{"compound": "Li5PS4Cl2", "space_group": "Amm2", "system": "point defect Bi_{S} (4-fold site), dopant: Bi, 6.25%", "method": "DFT-LDA", "maximum local spin moment [μB]": 0.351}